compound & space group & method & remark & energy of mixing from LaAlSe2 and LaAlS2 in the P21/m structure [meV/atom] \\
\hline
monoclinic AlLaSeS & Pm & DFT (PBEsol) & doubtful: the cell and its end members may not have kept one structure & 16.73 \\